Task: estimate the revPBE result for InBP2 (P3m1, trigonal).
Answer: density of states N(E) averaged over approximately E_F ± 0.2 eV 0.085 states/eV per atom

Task: estimate the revPBE result for NbMo (Cmmm).
Answer: density of states N(E) averaged over approximately E_F ± 0.2 eV 0.645 states/eV per atom and mean Fermi speed 7.313 10⁵ m/s

Q: What does DFT-r2SCAN give for TiGe2 (I4/mmm)?
A: The density of states N(E) averaged over approximately E_F ± 0.2 eV is 0.836 states/eV per atom, the mean Fermi speed is 4.645 10⁵ m/s and the energy relative to the Fddd phase is 188.5 meV atom⁻¹.

Q: What does rev-vdW-DF2 give for iron(II) chloride (R-3m, rhombohedral)?
A: The density of states N(E) averaged over approximately E_F ± 0.2 eV is 0.806 states/eV per atom, the mean Fermi speed is 1.494 10⁵ m/s, the spin polarization near the Fermi level is -100 % and the largest local spin magnetic moment μ_spin is 3.498 Bohr magnetons.
As measured, it has an ordered moment of 4.4 μB (hexagonal, for Fe, neutron diffraction).

Task: estimate the DFT-PBE result for AlCu (Pm-3m) (at 4 GPa).
Answer: density of states N(E) averaged over approximately E_F ± 0.2 eV 0.325 states/eV per atom

Q: What does DFT-PBEsol give for HfNbN2 (P-3m1, trigonal) (same cell size and shape as HfZrN2) (remark: doubtful)?
A: The density of states N(E) averaged over approximately E_F ± 0.2 eV is 0.234 states/eV per atom.

Task: estimate the MS2 result for Zr2TiNbC2Si2 (Pmm2) (+1.6% biaxial strain in the (010) plane, other dimensions held).
Answer: density of states N(E) averaged over approximately E_F ± 0.2 eV 0.517 states/eV per atom

Task: estimate the DFT (LDA) result for V2CN (P4/mmm, tetragonal) (at 8 GPa).
Answer: density of states N(E) averaged over approximately E_F ± 0.2 eV 0.612 states/eV per atom and mean Fermi speed 4.785 10⁵ m/s

Task: estimate the DFT-PBE result for Zr3MoN2 (Imm2, orthorhombic).
Answer: density of states N(E) averaged over approximately E_F ± 0.2 eV 0.565 states/eV per atom

Task: estimate the DFT (LDA) result for VWN2 (P-6m2, hexagonal).
Answer: density of states N(E) averaged over approximately E_F ± 0.2 eV 0.469 states/eV per atom and mean Fermi speed 4.465 10⁵ m/s

Task: estimate the DFT-r2SCAN result for α-NiS (P63/mmc) (+2% uniaxial strain along [1-100]).
Answer: density of states N(E) averaged over approximately E_F ± 0.2 eV 0.621 states/eV per atom, strain-induced change in total energy 0.766 meV atom⁻¹ and uniaxial stress (tension positive) 1.130 GPa

Q: What does optB86b-vdW give for HfTa2O6 (P-3m1, trigonal)?
A: The density of states N(E) averaged over approximately E_F ± 0.2 eV is 0.331 states/eV per atom.